211 MAX phase AlV2C by BLYP (remark: the same as without the splitting, since it is a metal in BLYP) -> highest phonon at Γ with LO-TO splitting 651 cm⁻¹
rock-salt RbCl by r2SCAN meta-GGA -> highest phonon at Γ with LO-TO splitting 172 cm⁻¹, LO phonon at Γ 172 cm⁻¹; vs experimental value: zone-centre LO phonon = 173 cm⁻¹ (infrared reflectivity oscillator fit)
ZrS3 (P21/m) by PBEsol, harmonic, on the crystal relaxed again in that -> highest phonon at Γ with LO-TO splitting 514 cm⁻¹
ilmenite-type TiCoO3 by RPBE -> highest phonon at Γ with LO-TO splitting 663 cm⁻¹